DFT results

When CaHg2O2 in #12 is calculated with r²SCAN+rVV10, the crystallographic density Dx is 9.00 g/cc and the crystal binding energy relative to isolated atoms is 3.43 eV/atom.

We ran DFT (r2SCAN) on KHClF in Ima2 and found that its crystallographic density Dx is 2.02 g/cc, its signed distance to the hull of all other phases (positive above) is 22 meV atom⁻¹ and its crystal binding energy relative to isolated atoms is 3.28 eV/atom.

When Li12RaHg in #226 is calculated with DFT (r2SCAN), the crystallographic density Dx is 2.45 g/cc and the crystal binding energy relative to isolated atoms is 1.56 eV/atom.

When TeO3 in #227 is calculated with DFT (r2SCAN), the crystallographic density Dx is 4.63 g/cc, the signed distance to the hull of all other phases (positive above) is 28 meV atom⁻¹ and the crystal binding energy relative to isolated atoms is 3.60 eV/atom. Experimentally, TeO3 (R-3c) has a density of 5.07 g/cm³.

We ran DFT (r2SCAN) on KPtTl in #62 and found that its crystallographic density Dx is 9.29 g/cc, its signed distance to the hull of all other phases (positive above) is 9 meV atom⁻¹ and its total density of states (TDOS) at EF is 0.29 per eV per atom.

We ran r²SCAN+rVV10 on Na2O2 in #189 and found that its crystallographic density Dx is 2.71 g/cc, its signed distance to the hull of all other phases (positive above) is -83 meV atom⁻¹ and its crystal binding energy relative to isolated atoms is 3.23 eV/atom. Measurements on it find a density of 2.55 g/cm³ (hexagonal).

We ran DFT (PBE) on TlGeClF2 in P21/m and found that its crystallographic density Dx is 4.52 g/cc, its signed distance to the hull of all other phases (positive above) is 0 meV atom⁻¹ and its crystal binding energy relative to isolated atoms is 3.58 eV/atom.

We ran DFT (r2SCAN) on BiB3O6 in #15 (treated as non-magnetic) and found that its crystallographic density Dx is 5.43 g/cc and its crystal binding energy relative to isolated atoms is 6.06 eV/atom. In the lab, BiB3O6 (C2) shows a density of 4.8969 g/cm³ (single crystal).